First-principles data

crystal & case & method & remark & NQCC C_Q for ¹⁷O [MHz] & electric field gradient asymmetry parameter \\
\hline
amorphous-phase InGaZnO₄ & O atom (bonded to 1 In, 1 Ga and 1 Zn; to 1 In, 1 Ga and 2 Zn without the defect; 3.12 Å from the defect) at an O vacancy holding one H (charge +1; as H on metal; the missing O was bonded to 2 In and 1 Zn; nearest metals In at 2.1 Å, In at 2.1 Å, Zn at 2.3 Å, Ga at 2.9 Å and Zn at 3.1 Å) & r2SCAN meta-GGA & such values missed their lab check; a learned potential made the glass; the structure isn't a minimum in HSE06 & -3.10 & 0.73 \\